Crystal & Space group & Case & Method & Remark & Result \\
\hline
a-Si₃N₄ with 4.3 NH₂/nm² and 4.3 NH/nm² & - & reaction RuO4 → RuO4* (in which the surface's Si-N bond parts) at a full inhibitor layer of CF3COOH (bound by CF3COOH + NH2* → C2O2F3* + NH3; 3.4 per nm²), less one molecule per cell,, 1.16 nm² cell, gas at 10 Pa & transition-state theory on r2SCAN+rVV10 & not checked against measurements; a lower path may exist; a structure isn't fully relaxed; from a constrained structure, not a true saddle; its edge-sharing tetrahedra may be unusually reactive; one patch of a glass that a learned potential made; the slab has a lower form; with estimated vibrations & E_a(from adsorbed state, 250 °C) in the Arrhenius rate law 4.66 eV; log10 of the forward prefactor in s⁻¹ at 250 °C, with the adsorbed state as the initial state 12.3; log10 of the first-order rate constant for reaction of the adsorbed species, in s⁻¹, at 250 °C -32.6; log10 of the reactive sticking probability at 250 °C -43.2 \\
As substituting for Si at the Σ5 (210)[001] symmetric tilt grain boundary in fluorite NiSi2 & - & substituting for Si 0.9 Å from the boundary plane, one solute atom per 1.30 nm² & r²SCAN & not checked against measurements & segregation energy from substitutional solution in the NiSi₂ bulk (negative when the solute is bound) -0.52 eV \\
a Si dangling bond (backed by two Si and one O) with added H near the interface of HfO2/nitrided SiO2 on Si(001) & - & 0.4 Å into the Si from interface 1, the upper (001) face of Si against SiO2 & r²SCAN & one site in one model; this method missed its lab check & silicon-hydrogen bond length, charge state 0 1.480 Å; silicon–hydrogen harmonic stretching wavenumber, charge state 0 2232 cm-1; anharmonic Si–H stretching frequency, charge state 0 2169 cm-1; harmonic Si–D stretching frequency, charge state 0 1606 cm-1; anharmonic fundamental Si–²H stretch wavenumber, charge state 0 1573 cm-1 \\
amorphous InGaZnO_x (In/Ga/Zn molar ratio 3/1/1) & - & O atom (bonded to 3 In at 2.07 to 2.12 Å), defect-free, quenched sample 2 & r2SCAN with semicore states & such values missed their lab check; a learned potential made the glass & ¹⁷O QCC (C_Q) 6.08 MHz \\
amorphous HfO₂ with 6.7×10¹⁴ OH/cm² & - & reaction O-H* + HfCp(OMe)3 → O-Hf(C5H5)(OMe)2* + MeOH (HfCp(OMe)3 = (cyclopentadienyl)trimethoxohafnium) at a full inhibitor layer of bis(dimethylamino)dimethylsilane (bound by SiMe2(NMe2)2 + H* → SiC4H12N* + C2H7N; 1.7 per nm²), less one molecule per cell,, 1.19 nm² cell & r2SCAN+rVV10 & one patch of a glass that a learned potential made & partial charge of the reacting Hf atom at the transition state from Bader analysis 2.54 e \\
cyclo[C(C)CCCHCHCH] adsorbed on Ru(10-15) & - & - & r2SCAN+rVV10//rev-vdW-DF2 & the same calculation in rev-vdW-DF2 missed its lab check & formation energy relative to CH₄(g) and H₂(g) 7.39 eV \\
bare rutile TiO2(110) & - & ordered monolayer of the thiol C4H10S (R-SH → RS* + H*, R = butyl, H* on a surface anion), 5.23 molecules per nm², 2 per cell & optB88-vdW on rev-vdW-DF2 geometries & not checked against measurements; sensitive to the slab's thickness; not every molecule is bonded to the surface; protons moved, so the layer isn't quite the equation's product & ΔE_rxn per molecule (vs uncoated surface + gas, negative if favourable) -1.05 eV \\
orthorhombic PtSi & No. 62 & random distribution of Pt on the Si sublattice, 6.0 per 100 lattice sites, or 12% of the Si sites & r2SCAN on PBEsol geometries & the perfect host distorts too; a cell changed shape, which a film might not allow & electronic density of states at the Fermi energy, N(E_F) 0.27 states/(eV atom) \\
amorphous Al2O3 with 7.2 F per nm² & - & Cl atom (in BCl2; bonded to B; Cl-B 1.84 Å) of reacted BCl3 (split into BCl2 (on O) and Cl (on Al)), coverage 0.90 per nm² & r2SCAN ΔSCF on r2SCAN+rVV10 geometries & its lab check passed, but had no case like this; one small patch, and a learned potential made the glass; the surface is metastable, as it has a lower form; other products may be lower & Cl 2p3/2 XPS binding energy referred to the vacuum level of the surface before adsorption and calibrated to a single measured peak 206.03 eV \\
capture of a free electron by vapor-phase ScH₂(NH₂) with dissociation to ScH₂⁻ + NH₂ & - & - & PBE0-D3(BJ)//ωB97X-D3(BJ) & not checked against measurements & minimum energy thermochemically required for the reaction at 0 K 3.49 eV \\
polar Pca2₁ phase of HfO₂ with 12.5 cat.% Y and compensating vacancies on 3.12% of O sites & - & (001) film at 0% biaxial strain, one quasi-random Hf28Y4O62 cell, single domain, axis 1 the long one and 3 along the polarization as counted from fluorite & PBEsol & not checked against measurements & piezoelectric modulus d33,f of a laterally clamped film along the surface normal -1.70 pm/V \\
orthorhombic Cu₇Cd₄As & No. 58 & r2SCAN structure, axes c < a < b & LAK + Boltzmann transport with a constant mean free path & the same calculation in r2SCAN missed its lab check; a component's sign depends on the scattering that is assumed & low-field Hall coefficient R_0 for H ∥ a at T = 295 K -0.149 ×10⁻¹⁰ m³/C; ordinary low-field Hall coefficient R_H for B ∥ b at 295 K (negative for electrons) -0.244 ×10⁻¹⁰ m³/C; ordinary weak-field Hall coefficient at 295 K with the field along the c axis (negative for electron-like carriers) 1.68 ×10⁻¹⁰ m³/C; ordinary Hall coefficient R_0 in the weak-field limit at 295 K, averaged over directions (negative for electron-like carriers) 0.429 ×10⁻¹⁰ m³/C \\
process RuH(CO)₄(g) + e⁻ → Ru(CO)₄(g) + H⁺(g) + 2e⁻ & - & - & ωB97M-V//ωB97X-D3(BJ) & not checked against measurements & minimum energy thermochemically required for the reaction at 0 K 15.88 eV \\
amorphous In-Ga-Zn oxide (In:Ga:Zn = 1:2:1) & - & Ga atom (bonded to 5 O at 1.84 to 2.32 Å), defect-free, quenched sample 4 & HSE06 on r2SCAN geometries & such values missed their lab check; a learned potential made the glass & gallium-71 quadrupolar coupling C_Q 26.7 MHz \\
amorphous SiO₂ with one added Al atom & - & charge +1, Fermi level at mid-gap, mean over cells' lowest sites & HSE06 on r2SCAN geometries & not checked against measurements; a learned potential made the glass & solution energy referenced to the isolated Al atom -3.02 eV \\
elementary step SiHF* + * → SiF* + H* on Mo₃Si(110) with Si termination & - & - & harmonic transition-state theory on RPBE//rev-vdW-DF2 & - & log10 k_fwd (s⁻¹) at 200 °C 9.8; log10 k_fwd (s⁻¹) at 300 °C 10.4; log10 k_fwd (s⁻¹) at 400 °C 10.8 \\